Q: What does DFT-HSE06 give for the neutral selenium vacancy (VSe) (next to 1 Cu and 3 Pd) in palladium copper selenide (Pd5CuSe8) (space group I-4m2) (simulation box of 28 atoms)?
A: The density of states within about 0.4 eV of the Fermi energy is 0.356 states/eV per atom.

Task: estimate the HSEsol result for zirconium copper telluride (Zr2CuTe4) (space group I4_1/amd).
Answer: density of states within about 0.4 eV of the Fermi energy 0.398 states/eV per atom